- MnAu₂ (110) (space group #139), d_slab = 11.8 Å: SevenNet-l3i5 (machine-learned potential) γ_surf 0.8 J m-2
- zinc tin antimonide (110) (space group #122), d_slab = 6.7 Å: PET-OMat-S (machine-learned potential) γ_surf 0.4 J m-2
- 2H-CuInO2 (space group P63/mmc), (11-20) surface, 8.2 Å film: SevenNet-0+D3(BJ) (machine-learned potential) γ_surf 1.0 J m-2
- GeSnO4 (space group Cmmm), (010) surface, 13.3 Å film: vdW-DF (remark: doubtful: it includes the strain energy of another functional's geometry) γ_surf 0.9 J m-2
- Ni₂InBi (100) (space group #31), d_slab = 4.0 Å: SevenNet-l3i5 (machine-learned potential) γ_surf 0.4 J m-2
- In₂AlSb₃ (112̄0) (space group #156), d_slab = 4.5 Å: DFT (PBE) (remark: doubtful: it includes the strain energy of another functional's geometry) γ_surf 0.3 J m-2
- TaNbO₅ (100) (space group #31), d_slab = 9.6 Å: revTPSS (remark: doubtful: it includes the strain energy of another functional's geometry) γ_surf 0.7 J m-2
- Co₃Ni₂Si₁₀ (100) (space group #12), d_slab = 10.9 Å: r2SCAN+rVV10 (remark: doubtful: it includes the strain energy of another functional's geometry) γ_surf 2.3 J m-2
- Ag₂GeS₃ (100) (space group #36), d_slab = 11.7 Å: DFT (PBEsol) γ_surf 0.2 J m-2
- niobia (010) (space group #59), d_slab = 6.4 Å: MACE-MPA-0+D3(BJ) (machine-learned potential) γ_surf 0.9 J m-2
- FeNi₃ZnAl₃ (110) (space group #99), d_slab = 6.2 Å: DFT (PBE) γ_surf 1.7 J m-2
- Cu3Pt (space group Pm-3m), (111) surface, 6.5 Å film: DFT (PBE) γ_surf 1.4 J m-2